First-principles data

Within HSE, BeCu2GeSe4 (I-4, tetragonal) is found to have a total magnetic moment per atom of 0.00 μ_B/atom.
InMn2Pd4Sb (P4/mmm, tetragonal) was studied in r²SCAN, where its total magnetic moment per atom equals 1.10 μ_B/atom.